DFT results

bare tetragonal SrTiO3(001), SrO-ended, etch step F2(g) → 2 F (each on 2 Sr) (F2 breaking its F-F bond), 1.21 nm² cell by r2SCAN+rVV10 → ZPE correction to the reaction energy (separated reactants → product) 0.02 eV
bare MgO(100), ligand transfer O* + BBr3 → O-BBr2* + Br*, which hands Br to a top Mg atom (originally bonded to 5 O), 1.41 nm² cell by r2SCAN+rVV10 (remark: the ligand ends on another atom) → ZPE correction to the reaction energy (separated reactants → product) 0.05 eV
Si(110) with all other surface sites terminated by H, reaction SnCl3* + H* → SnCl2* + HCl(g) (elimination from an adsorbed fragment; the group's Cl leaves with the other site's H, and its Sn atom bonds to that site) at two bonded surface atoms (Ge-SnCl3 and Ge-H), 1.25 nm² supercell by r2SCAN+rVV10 → zero-point energy correction to ΔE, products separated -0.05 eV
fluorinated (111) surface of bixbyite In2O3 (10.1 F per nm²), etch step *InF3 + HF(g) → *InF3-F + H (on 1 O) (HF splitting its H-F bond), at a site with one In that starts bonded to O at 2.09, O at 2.17, O at 2.29, F at 2.11, F at 2.16 and F at 2.24 Å, 1.78 nm² cell by r2SCAN+rVV10 (remark: a surface atom is also pulled from its site; the surface has many forms, and lower ones may exist) → zero-point energy correction to the reaction energy relative to the separated reactants 0.11 eV
F-terminated α-Al2O3(0001) (15.3 F/nm²), ligand transfer F* + SiCl(CH3)3 → Cl* + SiF(CH3)3, which hands Cl to a top Al atom (originally bonded to 3 O and 3 F), 1.37 nm² surface cell by r2SCAN+rVV10 (remark: a surface atom is also pulled from its site; the product has a lower form) → ΔE_ZPE for the reaction, from isolated reactants to isolated products -0.01 eV